With r2SCAN, against HSE06's band edges, we obtain for a C_N center in Cd2ZrSiN4 in Pc, no. 7 a donor ionization energy of 1.84 eV, an acceptor energy level EA measured from the top of the valence band of 1.15 eV, a distance of the deepest charge transition level from the closer band edge of 1.15 eV, an acceptor PL peak energy of 0.80 eV and a classical energy barrier to non-radiative capture at the defect of 0.36 eV.

Calculations on AlNbSe2I5 in C2/m, no. 12 with HSE06 yield a computed Eg^dir of 2.02 eV and a computed band gap with SOC of 1.90 eV.

With r2SCAN, we obtain for La8Ta7SiO31F (001) in P1, no. 1 a surface energy per unit area of 1.07 J m⁻².

Calculations on Na4Si3B3O12Br (110) in P-43n, no. 218 with band alignment in G0W0 (on r2SCAN's bands) (remark: a learned potential puts a cut that couldn't be used 0.54 J/m² lower) yield a G0W0 ionization potential of the most stable surface of 10.15 eV and an E_vac − E_CBM (G0W0, most stable face) of 1.31 eV.